First-principles data

A (0001)-oriented surface of strontium vanadate chlorapatite (Sr<sub>5</sub>V<sub>3</sub>O<sub>12</sub>Cl) was studied in r2SCAN (remark: may be polar), where its γ<sub>surf</sub> equals 1.08 J m-2.
a (110)-oriented Ba<sub>2</sub>SrWO<sub>6</sub> surface in #12 was studied in r2SCAN, where its γ<sub>surf</sub> equals 1.01 J m-2.
The (112) surface of ZnSnBi2 in I-42d was studied in r2SCAN+rVV10, where its γ<sub>surf</sub> equals 0.55 J m-2.
a (11-20)-oriented Ag<sub>2</sub>InGaO<sub>4</sub> surface in #164 was studied in r2SCAN, where its γ<sub>surf</sub> equals 0.85 J m-2.
a (111)-oriented PbZrO<sub>4</sub> surface in #13 was studied in r2SCAN, where its γ<sub>surf</sub> equals 1.06 J m-2.
Within r2SCAN, a (100)-oriented Fe<sub>3</sub>Zn<sub>5</sub> surface in #65 is found to have a γ<sub>surf</sub> of 1.70 J m-2.
Within r2SCAN, a (100)-oriented Na<sub>3</sub>GeTe<sub>3</sub> surface in #14 is found to have a γ<sub>surf</sub> of 0.23 J m-2.
a (130)-oriented MgZn<sub>4</sub>Te<sub>5</sub> surface in #82 was studied in r2SCAN+rVV10, where its γ<sub>surf</sub> equals 0.51 J m-2.
The (01-15) surface of Sc8CN3 in R-3m was studied in r2SCAN, where its γ<sub>surf</sub> equals 1.52 J m-2.
a (110)-oriented NiZn<sub>4</sub> surface in #87 (without spin polarization) was studied in r2SCAN, where its γ<sub>surf</sub> equals 1.28 J m-2.
a (301)-oriented Nb<sub>4</sub>CrSi<sub>3</sub> surface in #140 (without spin polarization) was studied in PBEsol, where its γ<sub>surf</sub> equals 2.77 J m-2.
a (001)-oriented Zr<sub>4</sub>Ga<sub>3</sub>Ge surface in #25 was studied in r2SCAN, where its γ<sub>surf</sub> equals 1.59 J m-2.